Computed values

Within r²SCAN+rVV10//rev-vdW-DF2, SiH4 adsorbed on Si-terminated TaSi2(10-12) precovered with 6.5 I per nm² (1.53 nm² of surface per periodic cell) (remark: the same calculation in rev-vdW-DF2 missed its lab check on clean surfaces; the surface itself rearranges; an adsorbed state may be short-lived; the search may have missed a lower arrangement of the layer) is found to have an adsorption energy E_ads (negative = bound) of -0.26 eV.

Within HSE06-D3//r²SCAN+rVV10, SiH2I2 on fluorinated rutile TiO2(110) (5.2 terminal F and 5.2 bridging F per nm²) (molecular adsorption, coverage 0.87 nm⁻²) (remark: not checked against measurements; the gap nearly closes, so it's sensitive to the cell and method; depends on the slab's thickness; the surface is metastable, as it has a lower form; at best metastable, as a reacted form is lower in r2SCAN+rVV10) is found to have an adsorption energy (negative if bound) of -0.67 eV.

Within optB88-vdW//rev-vdW-DF2, AlCl3 on the Al/Ir-terminated (110) surface of IrAl at an initial F coverage of 9.8 atoms nm⁻² (1.02 nm² of surface per periodic cell) (remark: the same calculation in rev-vdW-DF2 missed its lab check on clean surfaces; the surface itself rearranges; the layer rearranges into a lower form than its reference; an adsorbed state may be short-lived; it may split as it lands; the layer has a lower arrangement that the search missed; the search may have missed a lower arrangement of the layer; may include a further rebuilding of the surface) is found to have an adsorption energy E_ads (negative = bound) of -2.34 eV.

Within r²SCAN+rVV10//rev-vdW-DF2, HCOOH adsorbed on Mo(110) precovered with 1.7 (CH3)3CN per nm² (1.75 nm² cell) (remark: the same calculation in rev-vdW-DF2 missed its lab check on clean surfaces) is found to have an adsorption energy E_ads (negative = bound) of -1.98 eV.